DFT results

Task: estimate the r²SCAN result for OsAsSe(001) (space group #14).
Answer: WF 4.85 eV

Q: What does r²SCAN give for Ti3CO2(102) (space group #70)?
A: The WF is 2.96 eV.

Q: What does r2SCAN+rVV10 give for the (110) surface of Cu2SBr (space group I-42d)?
A: The WF is 5.70 eV.

Q: What does r²SCAN give for Mg2Rh5SiB2(110) (space group #127)?
A: The WF is 4.56 eV.

Task: estimate the r²SCAN result for the (100) surface of Ti4Pb (space group I4/m).
Answer: WF 3.43 eV

Q: What does r2SCAN+rVV10 give for NbPdGe(111) (space group #62)?
A: The WF is 4.43 eV.

Q: What does r²SCAN give for Li3Ba2MgSb4(112) (space group #115)?
A: The WF is 3.54 eV.

Task: estimate the PBEsol result for Ti2CSb(0001) (space group #194).
Answer: WF 5.16 eV

Task: estimate the r²SCAN result for the (111) surface of FeIr5 (space group Cmmm).
Answer: WF 4.92 eV

Task: estimate the r²SCAN result for Sc5ZrC4(131) (space group #12).
Answer: WF 3.36 eV

Task: estimate the r²SCAN result for Nb2IrB2(110) (space group #58).
Answer: WF 4.27 eV

Q: What does r²SCAN give for the (10-1) surface of NaZnGe (space group P21/c)?
A: The WF is 3.50 eV.

Task: estimate the LDA result for SrCaSi3(010) (space group #63).
Answer: WF 2.36 eV

Task: estimate the r²SCAN result for Zr8O2N3(001) (space group #12).
Answer: WF 4.03 eV

Q: What does r²SCAN give for HfTiRu2(110) (space group #123)?
A: The WF is 4.39 eV.

Q: What does r²SCAN give for CeIrSi(110) (space group #198)?
A: The WF is 2.58 eV.

Task: estimate the r²SCAN result for Pt2PdSi(041) (space group #63).
Answer: WF 5.10 eV

Task: estimate the r²SCAN result for CuHg2Te3(100) (space group #44).
Answer: WF 5.30 eV

Task: estimate the r²SCAN result for Nb5Ge3(101) (space group #140).
Answer: WF 4.02 eV

Task: estimate the r²SCAN result for Fe5SiB2(102) (space group #140).
Answer: WF 4.67 eV

Q: What does r²SCAN give for Y3Cu9Al2(011) (space group #71)?
A: The WF is 3.95 eV.

Q: What does r²SCAN give for Ti3VMo(010) (space group #11)?
A: The WF is 4.29 eV.

Q: What does r²SCAN give for the (11-20) surface of Pd3Te8 (space group R-3)?
A: The WF is 4.79 eV.

Task: estimate the r²SCAN result for the (10-10) surface of Pd5AuIn3 (space group P63/mcm).
Answer: WF 4.56 eV

Q: What does PBEsol give for Zr4AlN2(130) (space group #63)?
A: The WF is 3.67 eV.

Q: What does r²SCAN give for Y2MgGe2(101) (space group #65)?
A: The WF is 3.71 eV.

Task: estimate the r²SCAN result for Ta2Nb3Mo2(10-14) (space group #166).
Answer: WF 4.03 eV

Task: estimate the r²SCAN result for the (110) surface of Sc4MgRh (space group F-43m).
Answer: WF 3.53 eV

Q: What does r²SCAN give for Ti2RhAl(112) (space group #139)?
A: The WF is 4.38 eV.

Task: estimate the r²SCAN result for the (213) surface of CoBe3 (space group I4/mmm).
Answer: WF 4.63 eV

Task: estimate the PBEsol result for La3Ni4Si4(017) (space group #71) (nonmagnetic calculation).
Answer: WF 3.37 eV

Task: estimate the r²SCAN result for Mn4Rh3Ga2(010) (space group #2).
Answer: WF 4.58 eV